r2SCAN predicts that rhombohedral InAuS2 (space group R-3m) has a rms displacement at 298 K (Au, c) of 0.087 Å, a rms displacement at 298 K (Au, perpendicular to c) of 0.160 Å, a rms displacement at 298 K (In, c) of 0.125 Å, a rms displacement at 298 K (In, perpendicular to c) of 0.112 Å, a rms displacement at 298 K (S, c) of 0.087 Å and a rms displacement at 298 K (S, perpendicular to c) of 0.117 Å.
HSE06 + spin-orbit coupling gives electron carriers in cubic perovskite CaRbH3 a Seebeck coefficient at 600 K (doping 1e+18 per cm³) of -588 μV/K, a Seebeck coefficient at 600 K (doping 1e+19 per cm³) of -391 μV/K, a Seebeck coefficient at 600 K (doping 1e+20 per cm³) of -201 μV/K and a Seebeck coefficient at 600 K (doping 1e+21 per cm³) of -64 μV/K.
r2SCAN predicts that gamma-TeO2 (space group P212121) (remark: signs depend on the cell's orientation) has a piezoelectric stress coefficient (e14) of -0.15 C/m², a piezoelectric stress coefficient (e25) of 0.53 C/m² and a piezoelectric stress coefficient (e36) of 0.02 C/m².
r2SCAN + spin-orbit coupling predicts that holes in triclinic RbC2N7O6 (space group P-1) (remark: The holes are so heavy that they may hop rather than move in bands, which the calculation assumes) has a Seebeck coefficient at 900 K (doping 1e+18 per cm³) of 776 μV/K, a Seebeck coefficient at 900 K (doping 1e+19 per cm³) of 578 μV/K, a Seebeck coefficient at 900 K (doping 1e+20 per cm³) of 379 μV/K and a Seebeck coefficient at 900 K (doping 1e+21 per cm³) of 176 μV/K.